## Hf4CN3 (Pm-3m, no. 221), same cell size and shape as Ti4CN3
PBEsol results
mean nearest-neighbor separation: 2.112 Å
⟨d_NN⟩ (Hf site, 6-fold coordination): 2.112 Å

## wurtzite HgS (P63mc), on the lattice of CdS
PBEsol results
mean nearest-neighbor separation: 2.524 Å
⟨d_NN⟩ (Hg site, 4-fold coordination): 2.526 Å

## vanadium monoxide (Pm-3m, no. 221), same cell size and shape as NbO
PBEsol results
mean nearest-neighbor separation: 2.094 Å
⟨d_NN⟩ (V site, 4-fold coordination): 2.094 Å

## Be5Pt (F-43m, no. 216), same cell size and shape as Be5Co
PBEsol results
mean nearest-neighbor separation: 2.143 Å
⟨d_NN⟩ (Pt site, 16-fold coordination): 2.410 Å

## SrAg2Ge2 (I4/mmm, no. 139), same cell size and shape as SrAg2Si2
PBEsol results
mean nearest-neighbor separation: 2.649 Å
⟨d_NN⟩ (Ge site, 5-fold coordination): 2.544 Å

## TiTaCN (P4/mmm, no. 123), same cell size and shape as TiHfCN
PBEsol results
mean nearest-neighbor separation: 2.200 Å
⟨d_NN⟩ (Ta site, 6-fold coordination): 2.208 Å

## HfNbN (P3m1, no. 156), same cell size and shape as HfMoN
PBEsol results
mean nearest-neighbor separation: 2.165 Å
⟨d_NN⟩ (Nb site, 3-fold coordination): 2.158 Å

## hexagonal diamond silicon, [1-100]–[11-20] shear strain: +0.75%
PBEsol results
mean nearest-neighbor separation: 2.344 Å
shortest Si nearest-neighbour distance: 2.344 Å
maximum distance from Si to its first-shell neighbors: 2.365 Å

## SrCd2As2 (P-3m1, no. 164)
PBEsol results
remark: doubtful
mean nearest-neighbor separation: 2.797 Å

## delafossite copper gallium oxide (R-3m, no. 166), (0001)-plane biaxial strain: +2.4%, cell clamped out of plane
PBEsol results
mean nearest-neighbor separation: 1.898 Å
shortest Ga nearest-neighbour distance: 2.023 Å
maximum distance from Ga to its first-shell neighbors: 2.023 Å

## AuInO2 (P63/mmc, no. 194)
PBEsol results
remark: doubtful
mean nearest-neighbor separation: 2.072 Å
c-axis lattice parameter: 12.34 Å
⟨d_NN⟩ (Au site, 2-fold coordination): 2.035 Å

## ordered In0.5Ga0.5N (R3m, no. 160), uniaxial ε_[0001] = +3.6%, ε_⊥ = 0
PBEsol results
mean nearest-neighbor separation: 2.021 Å
shortest In nearest-neighbour distance: 2.129 Å
maximum distance from In to its first-shell neighbors: 2.220 Å

## TiNb2 (P-3m1, no. 164), same cell size and shape as TiW2
PBEsol results
mean nearest-neighbor separation: 2.694 Å
⟨d_NN⟩ (Nb site, 8-fold coordination): 2.718 Å

## α-quartz SiO2 (P3121), +2.4% biaxial strain in the (0001) plane, other dimensions held
PBEsol results
mean nearest-neighbor separation: 1.622 Å
shortest Si nearest-neighbour distance: 1.622 Å
maximum distance from Si to its first-shell neighbors: 1.624 Å

## Ti2NbCN2 (I4mm, no. 107), same cell size and shape as Hf2NbCN2
PBEsol results
mean nearest-neighbor separation: 2.166 Å
⟨d_NN⟩ (Ti site, 6-fold coordination): 2.242 Å

## Hf3MoN4 (P-6m2, no. 187), same cell size and shape as Hf3ZrN4
PBEsol results
mean nearest-neighbor separation: 2.248 Å
⟨d_NN⟩ (Mo site, 6-fold coordination): 2.227 Å